Au_Zr in m-ZrO₂ (charge 0, spin 1/2, about C1 symmetry, nucleus: Zr with 7 O at 2.08 to 2.18 Å, 2.08 Å from the atom with the most spin) was studied in hybrid DFT (HSE06) (remark: this charge is never the stable one), where its quadrupole coupling eQVzz/h of ⁹¹Zr equals -41.5 MHz, its field-gradient asymmetry η equals 0.07, its net spin on the atom (in its Voronoi cell) equals -0.018 electrons, its net s spin on the atom (in its PAW sphere) equals -0.003 electrons, its net p spin on the atom (in its PAW sphere) equals -0.001 electrons and its net d spin on the atom (in its PAW sphere) equals -0.014 electrons.

Within DD-PBE0 on HSE06 geometries, the (F_O + W_Hf) complex in HfZrO₄ (hafnium zirconium oxide) (space group #7) (polar orthorhombic phase, Hf and Zr in alternate (001) planes, charge 0, spin 3/2, on the O site with 2 Hf and 1 Zr at a mean 2.11 Å, about C1 symmetry, nucleus: Zr with 7 O at 2.04 to 2.29 Å, 3.42 Å from the atom with the most spin) (remark: not checked against measurements) is found to have a quadrupole coupling eQVzz/h of ⁹¹Zr of 18.1 MHz.